DFT results

[r²SCAN] strontium metaniobate (P-31m): electron effective mass for density of states calculations = 14 m_e, effective density of states at the conduction band edge at room temperature = 1.4e+21 cm^-3, CB1–CB2 separation = 0.00 eV, hole eff. mass = 2.7 m_e, valence-band density-of-states effective mass = 7.8 m_e, N_v at room temperature = 5.4e+20 cm^-3
[r2SCAN+rVV10] K6MgS4 (P63mc): electron effective mass for density of states calculations = 0.46 m_e, effective density of states at the conduction band edge at room temperature = 7.8e+18 cm^-3, CB1–CB2 separation = 1.23 eV, hole eff. mass = 5.4 m_e, valence-band density-of-states effective mass = 7.3 m_e, N_v at room temperature = 4.9e+20 cm^-3
[r2SCAN+U+rVV10] KMnSn2Cl8 (P-1): electron effective mass for density of states calculations = 1.8 m_e, effective density of states at the conduction band edge at room temperature = 5.9e+19 cm^-3, spacing of the two lowest conduction bands in the spin channel of the CBM = 2.91 eV, energy offset to the CBM of the other spin channel = 2.34 eV, hole eff. mass = 1.6 m_e, valence-band density-of-states effective mass = 1.7 m_e
[r²SCAN] Sn(SO4)2 (P21/c): electron effective mass for density of states calculations = 0.65 m_e, effective density of states at the conduction band edge at room temperature = 1.3e+19 cm^-3, CB1–CB2 separation = 0.72 eV, hole eff. mass = 23 m_e, valence-band density-of-states effective mass = 17 m_e, N_v at room temperature = 1.8e+21 cm^-3
[r²SCAN] HfAs8O18 (C2/c): electron effective mass for density of states calculations = 3.2 m_e, effective density of states at the conduction band edge at room temperature = 1.4e+20 cm^-3, CB1–CB2 separation = 0.00 eV, hole eff. mass = 2.3 m_e, valence-band density-of-states effective mass = 2.3 m_e, N_v at room temperature = 8.5e+19 cm^-3
[r²SCAN] CsRb2YF6 (C2/m): electron effective mass for density of states calculations = 0.54 m_e, effective density of states at the conduction band edge at room temperature = 1e+19 cm^-3, CB1–CB2 separation = 2.05 eV, hole eff. mass = 11 m_e, valence-band density-of-states effective mass = 13 m_e, N_v at room temperature = 1.2e+21 cm^-3
[r2SCAN+rVV10] Na3InPa2Te6 (C2/m): electron effective mass for density of states calculations = 5.8 m_e, effective density of states at the conduction band edge at room temperature = 3.5e+20 cm^-3, spacing of the two lowest conduction bands in the spin channel of the CBM = 0.01 eV, hole eff. mass = 1.0 m_e, valence-band density-of-states effective mass = 2.6 m_e, N_v at room temperature = 1e+20 cm^-3
[r2SCAN+rVV10] BaAgAuSnSe4 (C2): electron effective mass for density of states calculations = 0.38 m_e, effective density of states at the conduction band edge at room temperature = 5.9e+18 cm^-3, CB1–CB2 separation = 1.40 eV, hole eff. mass = 0.38 m_e, valence-band density-of-states effective mass = 0.43 m_e, N_v at room temperature = 7e+18 cm^-3
[r2SCAN+rVV10] C3H9Br2N (P2_1/c): electron effective mass for density of states calculations = 4.0 m_e, effective density of states at the conduction band edge at room temperature = 2e+20 cm^-3, CB1–CB2 separation = 0.00 eV, hole eff. mass = 8.2 m_e, valence-band density-of-states effective mass = 13 m_e, N_v at room temperature = 1.2e+21 cm^-3
[r2SCAN+rVV10] LaCuMgTe3 (P2_1/m): electron effective mass for density of states calculations = 0.50 m_e, effective density of states at the conduction band edge at room temperature = 8.8e+18 cm^-3, CB1–CB2 separation = 0.37 eV, hole eff. mass = 0.68 m_e, valence-band density-of-states effective mass = 1.2 m_e, N_v at room temperature = 3.1e+19 cm^-3
[r²SCAN] RbAs2F7 (P1): electron effective mass for density of states calculations = 6.4 m_e, effective density of states at the conduction band edge at room temperature = 4.1e+20 cm^-3, CB1–CB2 separation = 0.10 eV, hole eff. mass = 12 m_e, valence-band density-of-states effective mass = 9.4 m_e, N_v at room temperature = 7.2e+20 cm^-3
[r²SCAN] Au2InGaO6 (C2/c): electron effective mass for density of states calculations = 2.6 m_e, effective density of states at the conduction band edge at room temperature = 1.1e+20 cm^-3, CB1–CB2 separation = 0.00 eV, hole eff. mass = 2.2 m_e, valence-band density-of-states effective mass = 7.2 m_e, N_v at room temperature = 4.8e+20 cm^-3